SrFeCoP2 (I-4m2) by HSE12s -> D(E) averaged from about 0.2 eV below to about 0.2 eV above E_F 0.267 states/eV per atom
Ni6NbGe (P-6m2) by HSE06 hybrid DFT -> D(E) averaged from about 0.2 eV below to about 0.2 eV above E_F 0.261 states/eV per atom